Fe5Sn (space group P-3m1) by r2SCAN => total magnetic moment per atom 2.19 Bohr magnetons per atom
Co$_{2}$Pt (space group C2/m) by r2SCAN => total magnetic moment per atom 1.44 Bohr magnetons per atom
YFe$_{4}$Ge$_{2}$ (space group P4$_{2}$/mnm), (100) surface, 7.1 Å film by PBEsol => total magnetic moment per atom 0.65 Bohr magnetons per atom
Fe$_{2}$Co$_{3}$Pt$_{5}$ (space group P4/mmm), (110) surface, 7.6 Å film by HSE06 (remark: doubtful: the cells may be in different spin or electronic states, so their differences needn't come from the stated change) => total magnetic moment per atom 1.51 Bohr magnetons per atom
DyPtGa (space group Pnma) by HSE06 => total magnetic moment per atom 1.71 Bohr magnetons per atom
PuRu (space group Pm-3m), (110) surface, 9.4 Å film by PBEsol (remark: doubtful) => total magnetic moment per atom 2.20 Bohr magnetons per atom
Fe8Ga (space group I4/mmm), (110) surface, 17.9 Å film by r2SCAN => total magnetic moment per atom 2.35 Bohr magnetons per atom
NiI3 (space group R-3), sheet, 1 layer by LDA => total magnetic moment per atom 0.25 Bohr magnetons per atom